DFT results

Ba4Tl3InBi2As2 (No. 8) | HSE06 (remark: doubtful: it includes the strain energy of another functional's geometry) | mixing enthalpy with respect to Cm Ba4Tl3InAs4 and Cm Ba4Tl3InBi4 16.39 meV per atom